{"formula": "Mg2HfGe3O10", "sg": "Cm", "xc": "HSE06", "calculated band gap [eV]": 4.66}